According to hybrid DFT (HSE06), a (11-20)-oriented surface of hafnium titanium molybdenum nitride (HfTi2MoN4) (P-3m1, No. 164) (film 7.3 angstroms in thickness) has a N(E) within ~0.2 eV of E_F of 0.346 states/eV per atom.